Calculated properties

Crystal	Symmetry	Case	Functional	Calculated energy band gap [eV]
CaSrGe2N2	P21/m, No. 11	2/2 SL	DFT-HSE06	0.0
RbCsC2N2	Pc, No. 7	2/2 SL	DD-PBE0	8.6
RuFeK2O6	R-3m, No. 166	2/2 SL	PBEsol+DMFT	0.0
MnTa5	Cmmm, No. 65	-	DFT (LDA)	0.0
Pd2Cu2Ni3Mo	Pm, No. 6	2/2 SL	HISS	0.0
AgCuPd3Sb	Pmmm, No. 47	1/1 SL	DFT-HSE06	0.0
MnSeS	P-3m1, No. 164	4/4 SL	rev-vdW-DF2	0.0
YSF	C2/m	-	DFT-HSE06	4.0